Simulation summary

r2SCAN meta-GGA run on CrN (chromium nitride) (space group Cmcm) finished: elastic stiffness C44 = 225 GPa, elastic stiffness C55 = 229 GPa, elastic stiffness C66 = 171 GPa
r2SCAN+rVV10 run on La3Te4Br (space group Pnma) finished: rigidity modulus = 29.5 GPa, modulus of elasticity = 75.4 GPa, transverse contraction ratio = 0.28, mass density = 6.46 g/cc, B = 56.5 GPa, Ranganathan–Ostoja-Starzewski anisotropy index = 0.02